Crystal	Case	Functional	Remark	Segregation energy from the same sort of site in bulk RuAl (negative if bound) (most stable site) [eV]
RuAl bicrystal (CsCl structure type) with Al atoms replaced by Mn at its Σ9 (221)[1-10] symmetric tilt boundary	boundary loaded with 1.25 solute atoms per nm²	DFT-r2SCAN	not checked against measurements; the solute's site lies off the boundary plane	-0.03